Calculated properties

According to DFT-r2SCAN, Br trapped at a vacancy of Al in Al3Sc [Pm-3m] (Br next to 4 Sc and 8 Al) has a shortest Br-Sc interatomic distance of 2.88 Å, a shortest Br-Al interatomic distance of 3.02 Å and an off-centre distance of bromine from the closest ideal aluminum site (vacated) of 0.00 Å.